Calculated properties

With r²SCAN, we obtain for Sn$_2$ZnCuBa$_2$ (space group P-6m2) a density of states at the Fermi energy of 0.37 per eV per atom.
With r²SCAN, we obtain for Ce$_3$CaP$_4$ (space group Cmmm) a density of states at the Fermi energy of 1.50 per eV per atom.
Calculations on Sn$_3$AsTeSe (space group P2$_1$/m) with r²SCAN+rVV10 yield a density of states at the Fermi energy of 0.36 per eV per atom.
Calculations on Ru$_6$ZrY$_5$ (space group Immm) with r²SCAN yield a density of states at the Fermi energy of 0.53 per eV per atom.